Calculations on the reaction Ir(CH2CHCHCH2)(Cp)* → Ir(CH2CHCHCH2)* + (Cp)* on Ir(211) precovered with 1.6 (Cp) per nm² (1.82 nm² cell) with r²SCAN+rVV10//rev-vdW-DF2 (remark: the same calculation in rev-vdW-DF2 missed its lab check on clean surfaces' barriers; the barrier may be too high, as the path starts above the reactants' lowest state; DFT didn't follow the whole path) yield an E_TS − E_IS, with the adsorbed reactant as initial state of 1.57 eV and a transition-state energy referenced to the vapor-phase reactant of -2.74 eV. Calculations on the reactant complex of the gas-phase oxidative addition Ir(acac)(CO) + GeH4 → IrH(GeH3)(acac)(CO) (singlet; acac: acetylacetonate) with PW6B95-D3(BJ)//ωB97X-D3(BJ) (remark: not checked against measurements) yield a H_rel (298 K, separated reactants as zero) of -10.9 kJ mol⁻¹. With r²SCAN on r²SCAN+rVV10 geometries, we obtain for a surface Pd atom (bonded to 9 Pd, and to Mo of the adsorbate; 0.1 Å below the adsorbate-free surface's top heavy atom; one of 2 alike) beside the adsorbed product of the step MoCl5 → MoCl4* + Cl* on bare Pd(111) (coverage 0.95 per nm²) (remark: may be in another magnetic state; the product may have lower forms; may include a change of magnetic state) a final-state Bader charge of Pd, including the core-hole charge of 0.15 e. With r²SCAN ΔSCF on r²SCAN+rVV10 geometries, we obtain for a Se atom (in C5H14OSbSeSi; bonded to Si and Sb) of the adsorbed product of the step O-Sb(OEt)2* + Se(SiMe3)2 → O-Sb(OEt)(Se(SiMe3))* + SiMe3(OEt) (earlier: Sb(OEt)3 binds at O-H and loses OEt as EtOH) on α-cristobalite SiO2 (101) with silanol number α_OH = 4.9 nm⁻² (single silanols) (coverage 0.61 per nm²) (remark: its lab check passed, but had no case like this; its calibration, in a metal, may not carry over; the product may have lower forms; less sure, as electrons probably drifted into a level that the hole pulls down) a binding energy E_b of the selenium 3d5/2 level with respect to the vacuum level of the surface without adsorbates (calibrated to one measured line) of 59.86 eV. With r²SCAN, we obtain for boron phosphide (BP) (space group F-43m, No. 216) (in shear on (111) along [1-10], other stresses relaxed) a bond distance r_B–P (bond with the largest elongation, shear strain 0%) of 1.964 angstrom, a bond distance r_B–P (bond with the largest elongation, shear strain 1.4%) of 1.964 angstrom, a bond distance r_B–P (bond with the largest elongation, shear strain 3.5%) of 1.965 angstrom, a bond distance r_B–P (bond with the largest elongation, shear strain 7%) of 1.970 angstrom, a bond distance r_B–P (bond with the largest elongation, shear strain 10.5%) of 1.977 angstrom and a bond distance r_B–P (bond with the largest elongation, shear strain 14%) of 1.988 angstrom. With r²SCAN+rVV10, we obtain for the reaction Zr(HCOO)3* + F* → ZrF(HCOO)3(g) at the added Zr atom (originally bonded to 6 F) on β-ZrF4(100) plus one ZrF4 formula unit (1.54 nm² cell) (remark: not checked against measurements) a desorption energy (E_des) of the etch product of 3.54 eV. Calculations on the aqueous hydrolysis by water of the Y-O bond in the yttrium silicate cluster model Y(OH)2(H2O)-OSi(OH)3 (3 further explicit waters, in pure water, hydrolysis) with LC-ωPBE-D3(BJ)/SMD//B3LYP-D4 (remark: this method missed its lab check; includes the metal's uptake of water; the metal may hold too few waters; forms with a further bridge, which can be much lower, were left out) yield a ΔG_TS relative to the free reactants for Y–O bond scission at 25 °C of -9.5 kJ mol⁻¹. With r²SCAN on HSE06 geometries, we obtain for C on N's site next to C on N's site in h-BN (space group P63/mmc) (at the measured lattice, charge -1, spin 1/2, about C2v symmetry, nucleus: B with 2 N at 1.45 to 1.46 Å and 1 C at 1.48 Å, 1.48 Å from the atom with the most spin, mean of 2 alike) (remark: in a test radical the isotropic part was over 25% off the all-electron value) a ¹¹B Fermi contact term A_iso of -10.6 MHz and a b(¹¹B) (A∥ = a + 2b) of -1.72 MHz.